Simulation summary

| compound | case | method | remark | defect transition level (+1/0) above EV of InP [eV] | thermodynamic transition level (+1/0), energy below the conduction band edge of InP [eV] | +1/0 CTL referenced to the VBM of amorphous Al₂O₃ [eV] | CTL (+1/0) depth below the a-Al₂O₃ CBM [eV] |
|---|---|---|---|---|---|---|---|
| O vacancy in the interfacial region between Al₂O₃ and the In-terminated InP(001) substrate | 5.8 Å into the amorphous Al2O3 from interface 1, the upper cation-terminated (001) face of InP against Al2O3, at a site bonded to 3 Al | HSE06 | one site in one model; one charge is only metastable; this method missed its lab check | 1.90 | -0.58 | 3.35 | 2.08 |